First-principles data

1. SnSSe in Cm, Cm order with 50% unlike pairs: PBE+D3(BJ) volume 24 Å³ per atom